r²SCAN run on LaBiO3 [P21/m] finished: theoretical direct band gap with SOC = 3.26 eV